Computed values

When PdPt<sub>3</sub>Ga<sub>2</sub> (space group Pmc2<sub>1</sub>, No. 26) is calculated with r²SCAN, the colour CIELAB (L*) is 81, the colour CIELAB (a*) is 0.00, the colour CIELAB (b*) is 7 and the colour CIELAB (C*) is 7.